At the r2SCAN+SOC level, a Ge-for-Si substitution (GeSi) in A15 Nb3Si (sublattice concentration 1/8) shows an electronic density of states near the Fermi level (within about 0.4 eV) of 1.013 states/eV per atom.
According to LDA, a neutral Sc vacancy in ScAl2Si (I-4m2) (36-atom cell) has an electronic density of states near the Fermi level (within about 0.4 eV) of 0.374 states/eV per atom.
At the r2SCAN level, TiPt4Se5Te5 (P3m1) shows an electronic density of states near the Fermi level (within about 0.4 eV) of 0.372 states/eV per atom, a spin polarisation of the electronic states near the Fermi level of 10.94 % and a maximum local spin moment of 0.178 μB.
At the LDA level, Ru10Pd2Ga11Pb (P1) shows an electronic density of states near the Fermi level (within about 0.4 eV) of 0.578 states/eV per atom.
According to PBEsol, a neutral Ti monovacancy (VTi) (next to 6 Mo, 6 Nb and 2 Ti) in Ti5Nb5Mo2 (C2/m) (36-atom simulation cell) has an electronic density of states near the Fermi level (within about 0.4 eV) of 1.433 states/eV per atom.
At the PBEsol level, Sc8CoAu5Cu2 (I4/mmm) shows an electronic density of states near the Fermi level (within about 0.4 eV) of 0.810 states/eV per atom, a spin polarisation of the electronic states near the Fermi level of -1.01 % and a mixing energy relative to Sc4Au3Cu and Sc4Co3Cu in the P4/mmm structure of 16.23 meV atom⁻¹.
At the r2SCAN level, a Mo-for-Zr substitution (MoZr) (11-fold site) in Zr2Sn (P63/mmc) (sublattice concentration 1/24) shows an electronic density of states near the Fermi level (within about 0.4 eV) of 0.642 states/eV per atom.
At the r2SCAN+SOC level, a neutral N-on-C antisite defect (NC) (next to 6 Ta) in Ta4WC2N3 (P3m1) (40-atom simulation cell) shows an electronic density of states near the Fermi level (within about 0.4 eV) of 0.249 states/eV per atom.
According to HSE12s, a neutral Ir monovacancy (VIr) (site 1 of 3) in Sr2MgIr4Ge3 (P-4m2) (30-atom simulation cell) has an electronic density of states near the Fermi level (within about 0.4 eV) of 0.358 states/eV per atom.
At the HSE12 level, a neutral Pt monovacancy (VPt) (site 2 of 2) in SnPt3Se8 (P-3m1) (36-atom simulation cell) shows an electronic density of states near the Fermi level (within about 0.4 eV) of 0.216 states/eV per atom.
At the r2SCAN level, a Ti-for-Mn substitution (TiMn) in BaSrMn2O5 (P4/mmm) (sublattice concentration 1/8) (remark: not the ground state) shows an electronic density of states near the Fermi level (within about 0.4 eV) of 0.138 states/eV per atom, a spin polarisation of the electronic states near the Fermi level of 98.86 %, a total spin moment ms of the cell of 29 μB and a maximum local spin moment of 3.660 μB.
At the MS0 level, Mg3Zn5S3O2SeTe2 (Pmm2) shows an electronic density of states near the Fermi level (within about 0.4 eV) of 0.069 states/eV per atom.
At the PBEsol level, a Na-for-Sn substitution (NaSn) in L12 Ni3Sn (Pm-3m) (sublattice concentration 1/8) shows an electronic density of states near the Fermi level (within about 0.4 eV) of 1.023 states/eV per atom, a spin polarisation of the electronic states near the Fermi level of -4.33 % and a maximum local spin moment of 0.043 μB.
At the MS-B86bl level, NbAu6Zn (P4/mmm) shows an electronic density of states near the Fermi level (within about 0.4 eV) of 0.790 states/eV per atom.
According to HSE06, a P-for-Se substitution (PSe) (next to 4 Mo) in Chevrel-phase NaMo6Se8 (sublattice concentration 1/16) has an electronic density of states near the Fermi level (within about 0.4 eV) of 0.298 states/eV per atom.
According to BLYP, Ca2Ir4InGe3 (C222) has an electronic density of states near the Fermi level (within about 0.4 eV) of 0.429 states/eV per atom.
At the PBEsol level, a neutral Pd-on-Al antisite (8-fold site) in Pd5CuAl6 (P2/m) (24-atom cell) shows an electronic density of states near the Fermi level (within about 0.4 eV) of 0.304 states/eV per atom.
At the HSE03 level, a Cu-for-Au substitution (CuAu) (11-fold site) in Au2Zn3Sn2 (P63/mmc) (sublattice concentration 1/12) shows an electronic density of states near the Fermi level (within about 0.4 eV) of 0.304 states/eV per atom.
At the optB88-vdW level, MgHfZn11 (P-1) shows an electronic density of states near the Fermi level (within about 0.4 eV) of 0.225 states/eV per atom.
According to r2SCAN+SOC, a Ca-for-La substitution (CaLa) in La3TiBi5 (P63/mcm) (sublattice concentration 1/12) has an electronic density of states near the Fermi level (within about 0.4 eV) of 0.354 states/eV per atom.
At the LDA level, a neutral Nb-on-Rh antisite defect (NbRh) in NbRhCo2 (P4/mmm) (32-atom simulation cell) shows an electronic density of states near the Fermi level (within about 0.4 eV) of 0.981 states/eV per atom.
At the PBEsol level, RhAl5 (I4/mcm) shows an electronic density of states near the Fermi level (within about 0.4 eV) of 0.338 states/eV per atom.
At the PBEsol level, a neutral Ga monovacancy (VGa) (8-fold site) in CaIrGa3 (I4mm) (25-atom simulation cell) shows an electronic density of states near the Fermi level (within about 0.4 eV) of 0.499 states/eV per atom.
At the r2SCAN level, titanium aluminum carbide 312 (Ti3AlC2) (P63/mmc) shows an electronic density of states near the Fermi level (within about 0.4 eV) of 0.297 states/eV per atom.
According to PBEsol, a neutral Ca-on-Y antisite defect (CaY) in Ba2CaYTe4 (P2/m) (32-atom simulation cell) has an electronic density of states near the Fermi level (within about 0.4 eV) of 0.266 states/eV per atom.
At the HISS level, a neutral H interstitial in Ta2RuCoSi2 (R-3m) (24-atom cell) shows an electronic density of states near the Fermi level (within about 0.4 eV) of 0.457 states/eV per atom.
At the HSE06 level, Nb substituting for Ta in TaNi6Ga (P4/mmm) (1 in 4) (remark: doubtful: the average over energy may be far from the value at the Fermi level itself, and can even change the other way) shows an electronic density of states near the Fermi level (within about 0.4 eV) of 0.165 states/eV per atom.
According to LDA, LaAuGa6 (P4/mmm) has an electronic density of states near the Fermi level (within about 0.4 eV) of 0.290 states/eV per atom.
At the vdW-DF-cx level, Ru substituting for Nb in AlB2-type NbB2 (P6/mmm) (12.5% Ru) shows an electronic density of states near the Fermi level (within about 0.4 eV) of 0.333 states/eV per atom.
At the LDA level, an Ag-for-Rh substitution (AgRh) in Sc3Rh2In3 (P-62m) (sublattice concentration 1/6) shows an electronic density of states near the Fermi level (within about 0.4 eV) of 0.611 states/eV per atom.
At the HISS level, a neutral As self-interstitial (As_i) in In3PAs2 (P-3m1) (24-atom simulation cell) (remark: doubtful: a label or description may not fit the structure that was computed) shows an electronic density of states near the Fermi level (within about 0.4 eV) of 0.253 states/eV per atom.
At the PBEsol level, Ir2Ni4GaSi (P-4m2) shows an electronic density of states near the Fermi level (within about 0.4 eV) of 1.022 states/eV per atom, a spin polarisation of the electronic states near the Fermi level of -19.93 % and a maximum local spin moment of 0.477 μB.